First-principles data

monoclinic Sr₂Ag₃In [Cm], under 2 GPa pressure by r2SCAN meta-GGA => N(E) within ~0.2 eV of EF 0.560 states/eV per atom